{"compound": "Ti3MoN2", "space_group": "C2/m", "system": "(110) surface, 11.3 Å film", "method": "r²SCAN+SOC", "surface energy γ [J/m^2]": 2.62}
{"compound": "Pd₂Co(100) surface", "space_group": "C2/m", "system": "4.8 Å film", "method": "HSE06", "theoretical band-gap energy [eV]": 0.00}
{"compound": "Ir2Si", "space_group": "Pnma", "system": "(100) surface, 5.3 Å film", "method": "HSE06", "electron work function [eV]": 5.22}
{"compound": "SrNbO3", "space_group": "I4/mcm", "system": "neutral Sr vacancy, 40-atom cell, from the pure elements", "method": "HSE06", "remark": "doubtful: it includes the strain energy of another functional's geometry", "ΔE_f [eV]": 1.54}
{"compound": "Zr₄ScN₅(110) surface", "space_group": "I4/m", "system": "20.3 Å film", "method": "r2SCAN", "electronic density of states near the Fermi level (within about 0.2 eV) [states/eV per atom]": 0.279}
{"compound": "La2AlGe2", "space_group": "P4/mbm", "system": "neutral Ge vacancy, 30-atom cell, from the pure elements", "method": "PBEsol", "ΔE_f [eV]": 1.89}
{"compound": "TeAsCl", "space_group": "P3m1", "system": "sheet, 2 layers", "method": "HISS", "theoretical minimum vertical band gap [eV]": 1.128, "direction-averaged hole mass m_h (harmonic mean) [m0]": 0.778}
{"compound": "SnPd₅Se", "space_group": "P4/mmm", "method": "r2SCAN", "electronic density of states near the Fermi level (within about 0.4 eV) [states/eV per atom]": 0.541}
{"compound": "Ag₃Pt₁₃", "space_group": "P6̄m2", "system": "neutral Vac_Pt (next to 2 Ag and 10 Pt), 48-atom cell", "method": "r2SCAN", "electronic density of states near the Fermi level (within about 0.4 eV) [states/eV per atom]": 1.012}
{"compound": "Li5NbO5", "space_group": "C2/c", "system": "neutral O vacancy (site 3 of 3), 44-atom cell, from the pure elements", "method": "r²SCAN+D3(BJ)-ATM", "ΔE_f [eV]": 6.59}
{"compound": "ZrFeNi2Pd2", "space_group": "Imm2", "method": "LAK", "remark": "doubtful: it includes the strain energy of another functional's geometry", "formation energy referenced to the F4̄3m phases of ZrFeNi₄ and ZrFePd₄ [meV/atom]": 2.837}
{"compound": "Ba₂PI(112̄0) surface", "space_group": "R3̄m", "system": "11.7 Å film", "method": "HSE06", "valence band maximum below the vacuum level [eV]": 3.40}